Simulation summary

When monoclinic Ni₃SrSb₂ (C2/m, No. 12) is calculated with r2SCAN (remark: the magnetic order is undecided), the magnetic moment per atom is 0.00 μ_B/atom.

We ran r2SCAN on MnTi3V8O28 (R-3) and found that its magnetic moment per atom is 0.00 μ_B/atom.